First-principles data

Crystal	Symmetry	Case	Method	Remark	Result
CuGaOTe	P4/nmm, No. 129	using the CuAlOTe cell parameters	BEEF-vdW	-	density of states within about 0.2 eV of the Fermi level 0.408 states/eV per atom
Sn2GePb	I-42d, No. 122	-	TM	-	density of states within about 0.2 eV of the Fermi level 0.101 states/eV per atom
NbIr2	Cmcm	-	DFT-LDA	-	density of states within about 0.2 eV of the Fermi level 0.871 states/eV per atom
MgPtPd2	P4/mmm, No. 123	-	hybrid DFT (HSE06)	-	density of states within about 0.2 eV of the Fermi level 0.628 states/eV per atom; mean Fermi velocity 5.027 10⁵ m/s; shear modulus (Hill average) 50.11 GPa; Young's modulus (Hill average) 135.7 GPa; elastic constant C11 193.3 GPa; elastic constant C12 127.6 GPa
ZrNi2Sn	Fm-3m	-	DFT (r2SCAN)	-	density of states within about 0.2 eV of the Fermi level 0.543 states/eV per atom; mean Fermi velocity 3.868 10⁵ m/s
Nb2CoCu	I4/mmm, No. 139	-3% uniaxial deformation along [110]	SG4	-	density of states within about 0.2 eV of the Fermi level 0.863 states/eV per atom
ordered Ta3Al0.5Ga0.5	Amm2, No. 38	-	DFT-LDA	-	density of states within about 0.2 eV of the Fermi level 0.509 states/eV per atom
Y4Ag3Zn	P4/mmm	-	DFT (PBEsol)	-	density of states within about 0.2 eV of the Fermi level 0.733 states/eV per atom
Ba3BiO	Pm-3m, No. 221	-	PBEsol+D3(BJ)	-	density of states within about 0.2 eV of the Fermi level 0.527 states/eV per atom
half-Heusler ErNiBi	F-43m, No. 216	-	N12	-	density of states within about 0.2 eV of the Fermi level 2.851 states/eV per atom; mean Fermi velocity 0.696 10⁵ m/s; spin polarisation near the Fermi level -88.34 %; largest spin moment on one atom 2.469 μB
Ti5ZnGe2	I4/mmm, No. 139	-	DFT (r2SCAN)	-	density of states within about 0.2 eV of the Fermi level 0.910 states/eV per atom
ordered NaZnGe0.5Sn0.5	P-6m2, No. 187	using the Sr2Zn2GeSn cell parameters	DFT (r2SCAN)	-	density of states within about 0.2 eV of the Fermi level 0.531 states/eV per atom; shear modulus (Hill average) 6.13 GPa; Young's modulus (Hill average) 15.90 GPa; elastic constant C11 60.48 GPa; elastic constant C12 25.89 GPa; elastic constant C13 12.54 GPa
CoCuIn	I4mm, No. 107	-	HISS	-	density of states within about 0.2 eV of the Fermi level 0.237 states/eV per atom; mean Fermi velocity 9.610 10⁵ m/s; shear modulus (Hill average) 56.30 GPa; Young's modulus (Hill average) 148.4 GPa; elastic constant C11 171.3 GPa; elastic constant C12 111.4 GPa
La4As2SSe2	C2/m, No. 12	+2% strain along [010], no Poisson relaxation	DFT (r2SCAN)	-	density of states within about 0.2 eV of the Fermi level 0.303 states/eV per atom; energy relative to the unstrained cell 3.204 meV/atom; uniaxial stress, positive in tension 1.804 GPa
ScZrBi	P4/nmm, No. 129	-	vdW-DF3-opt2	-	density of states within about 0.2 eV of the Fermi level 0.940 states/eV per atom
ordered Hf0.5Zr0.5WSi	Amm2, No. 38	-	hybrid DFT (HSE06)	-	density of states within about 0.2 eV of the Fermi level 0.329 states/eV per atom
Mn4HgGaC2	P-6m2	spins ferromagnetic	MN15-L	-	density of states within about 0.2 eV of the Fermi level 0.266 states/eV per atom; spin polarisation near the Fermi level -2.05 %; largest spin moment on one atom 3.134 μB
ordered MnSe0.5Te0.5	Pmmn, No. 59	+3% (001) biaxial strain	SCAN+rVV10	not the ground state	density of states within about 0.2 eV of the Fermi level 0.135 states/eV per atom; spin polarisation near the Fermi level 70.86 %; largest spin moment on one atom 4.528 μB
Ti2ZrRuN4	P-6m2, No. 187	-	LAK	-	density of states within about 0.2 eV of the Fermi level 0.767 states/eV per atom
ScCrIr6	P4/mmm, No. 123	using the TiCrIr6 cell parameters	mTASK	-	density of states within about 0.2 eV of the Fermi level 0.542 states/eV per atom
IrCu2Al4	Cmmm, No. 65	-	AM05	-	density of states within about 0.2 eV of the Fermi level 0.248 states/eV per atom
SrAu3Ga2	P6/mmm	-	DFT (PBEsol)	-	density of states within about 0.2 eV of the Fermi level 0.439 states/eV per atom; shear modulus (Hill average) 29.26 GPa; Young's modulus (Hill average) 79.22 GPa; elastic constant C11 112.8 GPa; elastic constant C12 63.52 GPa; elastic constant C13 79.90 GPa
ordered BaSi0.25Ge0.75	Cm, No. 8	-	r2SCAN+D3(BJ)+SOC	-	density of states within about 0.2 eV of the Fermi level 0.283 states/eV per atom
NbPt2S4Se2	C2/m, No. 12	P = 4.5 GPa	r2SCAN+D3(BJ)	-	density of states within about 0.2 eV of the Fermi level 0.443 states/eV per atom